Q: What does HSE06 give for Fe substitutional at the S site of freestanding single-layer 2H-MoS2 (remark: a hybrid suits the metal reservoir poorly; not checked against measurements)?
A: The energy to form the neutral defect with chemical potentials fixed at those of bcc Fe and α-S is 3.37 eV.

Q: What does r²SCAN+rVV10 give for a vacancy of Se beside a vacancy of Se across the layer in free-standing monolayer 2H-WSe2 (remark: not checked against measurements)?
A: The formation energy for q = 0 with μ_Se = E(bulk Se) is 5.27 eV, the formation energy at q = 0 under tungsten-rich conditions is 3.65 eV and the formation energy at q = 0 under selenium-rich conditions is 5.27 eV.

Task: estimate the r²SCAN+rVV10 result for an adatom of H on free-standing monolayer WS2 (2H) under 2% biaxial tension (remark: not checked against measurements).
Answer: zero-charge defect formation energy, H2 gas reservoir 1.82 eV